DFT results

formula & space group & functional & remark & result \\
\hline
La12Sn3Al & P4/mmm, #123 & LDA & doubtful: it includes the strain energy of another functional's geometry & E_form -0.4 eV atom⁻¹ \\
MgTiGe2O7 & C2, #5 & PBEsol & - & calculated smallest direct gap 3.487 eV \\